| formula | space group | case | functional | remark | result |
|---|---|---|---|---|---|
| Ba1 Ga1 | R3̄m | neutral Ba self-interstitial (Baᵢ), 28-atom supercell, Ba-rich conditions | GGA-PBEsol | - | formation energy 1.24 eV |
| Fe4 Si2 Tm1 | P4₂/mnm | - | HSE | - | density of states within about 0.4 eV of the Fermi level 0.379 states/eV per atom; spin polarisation near the Fermi level -17.76 %; largest spin moment on one atom 2.751 μB |
| ordered Ga₀.₁₂₅Al₀.₈₇₅Sb | Pmm2 | - | HSE | - | volume 29.3 Å³/atom |
| Co1 Ni4 Pt2 | R3m | (112̄0) facet, 6.5 Å thick film | r²SCAN | - | work function 4.65 eV |
| Ti5NbC2As2 | Amm2 | - | PET-MAD-S 1.6 (machine-learned potential) | - | transverse speed of sound in a polycrystal 4.041 km/s; elastic Debye temperature 555.4 K |
| As2 Ga1 In5 N3 P1 | Cm | - | r²SCAN | - | volume 20.2 Å³/atom |
| Al1 Co1 Mn2 | F4̄3m | - | BLYP+SOC | - | largest spin moment on one atom 2.561 μB; largest orbital moment on one atom, in size 0.065 μB |
| ordered Sn₀.₄Ge₀.₆ | Cm | - | r²SCAN | - | density of states within about 0.4 eV of the Fermi level 0.044 states/eV per atom |
| epsilon-Ni₃N | - | neutral vacancy on the N sublattice (V_N), calculated in a cell of 24 atoms | r²SCAN | - | mean outward shift of the defect site's first shell of neighbours -0.048 Å; largest shift of a host atom 0.060 Å |
| Y5InTe4 | I4/m | (100) surface, 9.6 Å film | PET-OMAD-S (machine-learned potential) | - | surface energy 0.77 J/m2 |
| Bi3 P6 Sb5 Se2 | Cm | - | HSE | doubtful: it relaxed to a cell whose proportions differ from the given one's by over 8% | formation energy 0.08 eV/atom |
| Ag1 Au1 Ga1 Sc1 | F4̄3m | - | GGA-PBEsol | - | elastic constant C44 48.02 GPa; Poisson's ratio (Hill average) 0.422 |
| ordered Ga₀.₄Al₀.₁In₀.₅P₀.₄Sb₀.₆ | Cm | - | r²SCAN | doubtful: the gap is so narrow that the bands may be inverted | hole mass (harmonic mean over directions) 0.104 m_e |
| BaSb2P | C2/m | Rb substituting for Ba, 1 in 8 | r²SCAN | - | lattice constant a 12.44 Å; lattice constant b 8.598 Å; lattice constant c 5.385 Å; mean distance from the doped site to its 7 nearest neighbours 3.653 Å; change in volume per atom 0.745 % |
| La3 Sn2 Zn2 | Immm | - | r²SCAN | - | density of states within about 0.4 eV of the Fermi level 0.764 states/eV per atom |
| C1 La1 Sc1 | Pmmn | (010) facet, 4.6 Å thick film | r2SCAN+SOC | - | theoretical band gap 0.00 eV |
| ordered Mg₀.₁₂₅Cd₀.₁₂₅Zn₀.₇₅O | P3m1 | neutral vacancy on the O sublattice (V_O) (site 4 of 4), vs. pure elements, 32 atoms/cell | GGA-PBEsol | - | formation energy 3.31 eV |
| Al1 In1 N4 Sc1 Y1 | P2/m | - | DD-RSH-CAM | - | theoretical widest gap near the Fermi level 2.778 eV; theoretical gap between filled and empty levels 2.778 eV |
| Ca3ZnAl3Sn2 | P-62m | - | PET-OMat-S (machine-learned potential) | - | bulk modulus 47 GPa |
| Ir5 Ti1 | Cmmm | - | HSE | doubtful: it includes the strain energy of another functional's geometry | formation energy -0.54 eV/atom |
| As1 Mg1 P1 Si1 | Cc | (010) facet, 4.1 Å thick film | HISS | doubtful: it includes the strain energy of another functional's geometry | surface energy 0.73 J/m2 |
| ordered Hf₂In₀.₂₅Ga₀.₂₅Al₀.₅N | Imm2 | - | r²SCAN | - | mean distance from In to its 12 nearest neighbours 3.091 Å |
| N1 W2 | P6₃/mmc | neutral vacancy on the W sublattice (V_W), calculated in a cell of 24 atoms | r2SCAN+SOC | - | density of states within about 0.4 eV of the Fermi level 0.479 states/eV per atom |
| S2 Sc3 Si1 | Immm | - | GGA-PBEsol | - | density of states within about 0.4 eV of the Fermi level 0.326 states/eV per atom |
| CaScCuSe3 | P21/m | neutral Li interstitial, 24-atom cell, from the pure elements | r²SCAN | - | formation energy -0.52 eV |
| Se2 Te1 Y2 | Immm | - | revM11 | - | theoretical widest gap near the Fermi level 6.999 eV; theoretical gap between filled and empty levels 6.999 eV |
| Ni1 Se1 | P6₃/m | (0001) facet, 5.6 Å thick film | r²SCAN | - | density of states within about 0.2 eV of the Fermi level 1.080 states/eV per atom |
| Ga1 Sn2 Ti6 | P31m | neutral H interstitial (Hᵢ), vs. pure elements, 27 atoms/cell | SCAN+rVV10 | doubtful: it includes the strain energy of another functional's geometry | formation energy -0.74 eV |
| ordered Sr₂NBr₀.₅I₀.₅ | R3̄m | neutral Sr self-interstitial (Srᵢ), vs. pure elements, 32 atoms/cell | r²SCAN | - | formation energy 5.12 eV |
| Ga4Al2PBi4Sb | P1 | - | r²SCAN | - | density of states within about 0.4 eV of the Fermi level 0.051 states/eV per atom; energy of mixing from Ga4Al2PSb5 and Ga4Al2PBi5 in the R3 structure -1.227 meV/atom |
| Ba1 Ga2 Ni1 | R3̄m | (112̄0) facet, 10.4 Å thick film | r2SCAN-L | doubtful: it includes the strain energy of another functional's geometry | surface energy 0.78 J/m2 |
| Zr7C2N5 | P-1 | P substituting for N (site 1 of 3), 1 in 10 | SOGGA | doubtful: it includes the strain energy of another functional's geometry | substitution energy 2.96 eV |